Simulation summary

- AlAsSe3 (Cmc21): r²SCAN+rVV10 density 4.57 g/cm³, energy above competing phases 50 meV/atom, cohesive energy 3.50 eV/atom
- tetragonal W4HfO12 (I4/mmm): r²SCAN+U density 8.52 g/cm³, energy above competing phases 119 meV/atom
- orthorhombic Ir5Nb3 (Cmmm): r²SCAN density 16.68 g/cm³, energy above competing phases 58 meV/atom, cohesive energy 7.44 eV/atom, states at Fermi level 0.62 per eV per atom
- HoNi2Al5 (Immm): r²SCAN density 5.41 g/cm³, energy above competing phases 17 meV/atom, states at Fermi level 0.28 per eV per atom
- cubic MnGe53 (F-43m): r²SCAN density 5.24 g/cm³, energy above competing phases 29 meV/atom, cohesive energy 3.84 eV/atom, states at Fermi level 0.05 per eV per atom
- Ca3HgTi8F40 (Cm): PBE0 density 2.95 g/cm³, energy above competing phases 23 meV/atom
- Sc3PN (Pnma): r²SCAN density 3.77 g/cm³, energy above competing phases 86 meV/atom, cohesive energy 5.56 eV/atom, states at Fermi level 0.47 per eV per atom
- hexagonal NbKS2 (P6_3/mmc): r²SCAN density 4.04 g/cm³, energy above competing phases -5 meV/atom, cohesive energy 4.69 eV/atom
- orthorhombic InZr3S (Cmcm): r²SCAN+rVV10 density 6.67 g/cm³, energy above competing phases 12 meV/atom, cohesive energy 5.71 eV/atom, states at Fermi level 0.58 per eV per atom
- rhombohedral DyNdTe2 (R-3m): r²SCAN+rVV10 density 7.76 g/cm³, energy above competing phases 23 meV/atom, states at Fermi level 0.52 per eV per atom
- monoclinic In6Te7 (P2_1/m): r²SCAN+rVV10 density 6.48 g/cm³, energy above competing phases 55 meV/atom, cohesive energy 2.95 eV/atom, states at Fermi level 0.04 per eV per atom
- orthorhombic Rh48W15Nb (Fmm2): r²SCAN density 14.37 g/cm³, energy above competing phases -1 meV/atom, cohesive energy 6.35 eV/atom, states at Fermi level 0.73 per eV per atom